DFT results

Compound & Space group & Case & Theory & Remark & Result \\
\hline
Heusler MnCo2Si & Fm-3m, #225 & Mg on the Si site, site fraction 1/8 & r²SCAN & - & N(E) within ~0.4 eV of E_F 0.352 states/eV per atom; spin polarization P close to the Fermi level 74.56 %; total spin magnetic moment of the cell 38.01 μB; largest atomic spin magnetic moment 3.160 μB \\
Mn2FeB2 & P4/mbm & (101) surface, 9.0 Å film & HSE & - & N(E) within ~0.2 eV of E_F 0.327 states/eV per atom; spin polarization P close to the Fermi level 12.40 %; largest atomic spin magnetic moment 3.634 μB \\
In5Ga3Te3Se5 & P1 & neutral Se vacancy (site 2 of 5), 32-atom cell & HSE06+D3(BJ) & - & calculated largest eigenvalue gap in the neighborhood of the Fermi level 0.656 eV; calculated HOMO-LUMO gap 0.656 eV \\
InGa3Al2Sb6 & P2, #3 & - & r²SCAN & - & N(E) within ~0.4 eV of E_F 0.350 states/eV per atom \\
BaSrTiSe4 & P2_1/m, #11 & Al on the Ti site, site fraction 1/4 & mBEEF & - & calculated largest eigenvalue gap in the neighborhood of the Fermi level 1.787 eV; calculated HOMO-LUMO gap 0.000 eV \\
Fe8Ga(1 1 0) surface & I4/mmm, #139 & film 11.9 angstroms in thickness & GGA-PBEsol & - & magnetic moment per atom 1.92 μ_B/atom \\
strontium thioaluminate (SrAl2S4) & Cccm, #66 & Zn on the Al site, site fraction 1/12 & r²SCAN & - & calculated largest eigenvalue gap in the neighborhood of the Fermi level 4.128 eV; calculated HOMO-LUMO gap 0.000 eV \\
CuPd5AuSn & Amm2, #38 & - & GGA-PBEsol & - & V/N 15.1 A^3/atom \\
MnPd7 & Fm-3m, #225 & Ag on the Pd site (next to 12 Pd), site fraction 1/28 & PBEsol+DMFT & not the ground state & maximum dynamically screened moment of a d shell in the paramagnetic state 4.177 μB; instantaneous d-shell moment (maximum over sites) 4.247 μB \\
NbVAs2Te2 & C2/c, #15 & - & r²SCAN & - & V/N 20.8 A^3/atom \\
BaAlSnH & - & (11-20) surface slab, thickness t ≈ 11 Å (ordered-cell indices) & r²SCAN & - & E_vac − E_VBM 3.91 eV \\
aluminium vanadate (AlVO4) & F-43m, #216 & Pb on the Al site, site fraction 1/8 & HSE & - & calculated largest eigenvalue gap in the neighborhood of the Fermi level 2.413 eV; calculated HOMO-LUMO gap 1.326 eV; total spin magnetic moment of the cell 1 μB; largest atomic spin magnetic moment 0.238 μB \\
Ca2Pd3Sb2 & C2/m & - & r²SCAN & - & unit-cell edge length a 10.89 angstrom; cell length b 4.348 angstrom; unit cell dimension c 6.979 angstrom \\
HfSe5 & Cmcm, #63 & neutral Hf-site vacancy, 36-atom simulation cell & r2SCAN+D3(BJ) & - & mean outward displacement of first-shell atoms from the defect site -0.099 angstrom; maximum host-atom displacement 0.942 angstrom \\
Co2Ni(0 0 1) surface & I4_1/amd, #141 & film 10.3 angstroms in thickness & r²SCAN & - & calculated band gap E_g 0.00 eV \\
Mn2FePdCoNi & I4mm & - & r²SCAN & - & magnetic moment per atom 2.29 μ_B/atom \\
Rh8Sn(0 0 1) surface & I4/mmm, #139 & film 3.8 angstroms in thickness & r2SCAN+D3(BJ) & - & E_surf 2.64 J m-2 \\
ReGaSi(1 1 0) surface & P4/nmm, #129 & film 6.7 angstroms in thickness & r2SCAN+rVV10 & - & WF 4.38 eV \\
IrNi3(1 1 0) surface & P4/mmm, #123 & film 11.0 angstroms in thickness & r2SCAN+rVV10 & doubtful: it includes the strain energy of another functional's geometry & E_surf 2.92 J m-2 \\
TiWMoAl & F-43m, #216 & neutral Al-site vacancy, 32-atom simulation cell & r²SCAN & - & mean outward displacement of first-shell atoms from the defect site -0.219 angstrom; maximum host-atom displacement 0.434 angstrom \\
Rb2MgCdF6 & Fm-3m, #225 & - & r2SCAN+D3(BJ)-ATM & - & calculated band gap E_g 6.08 eV \\
TaPtZn2 & P4mm & (110) surface, 8.0 Å film & r²SCAN & - & avg. NN distance r_NN 2.623 angstrom; film thickness (nucleus to nucleus) 6.839 angstrom; shortest interatomic contact 2.588 angstrom \\
InB5P3As3 & Cm, #8 & neutral In-on-As antisite (next to 2 B), 36-site supercell, all Δμ = 0 relative to the elemental phases & r²SCAN & - & defect formation enthalpy ΔH_f 0.95 eV \\
LiLuSTe & P3m1, #156 & Cl on the Te site, site fraction 1/9 & vdW-DF-cx & doubtful & total spin magnetic moment of the cell 0.011 μB; largest atomic spin magnetic moment 0.001 μB \\